Nb (Im-3m)
functional: r2SCAN meta-GGA
DOS within ~0.2 eV of EF: 1.440 states/eV per atom
mean Fermi velocity ⟨vF⟩: 5.854 10⁵ m/s

beta-manganese dioxide
functional: GGA-PBEsol
remark: not the ground state; doubtful
DOS within ~0.2 eV of EF: 0.240 states/eV per atom
DOS spin polarization near EF: 48.86 %

NiCu2Al (P2/m), -1% biaxial strain in the (001) plane
functional: optB86b-vdW
DOS within ~0.2 eV of EF: 0.433 states/eV per atom
mean Fermi velocity ⟨vF⟩: 5.551 10⁵ m/s

In2AgAu2 (#156), at 4 GPa
functional: PBE+D3(BJ)
remark: doubtful
DOS within ~0.2 eV of EF: 0.346 states/eV per atom

Zr2Ag (#139)
functional: DFT-LDA
DOS within ~0.2 eV of EF: 0.658 states/eV per atom

ZnAg3Mg2 (#166), with the lattice vectors of Mg2Cu3Zn
functional: DFT-LDA
DOS within ~0.2 eV of EF: 0.352 states/eV per atom

VP2 (C2/m)
functional: rVV10
remark: doubtful
DOS within ~0.2 eV of EF: 0.155 states/eV per atom

AlNiIrPt (#160)
functional: DFT-LDA
DOS within ~0.2 eV of EF: 0.985 states/eV per atom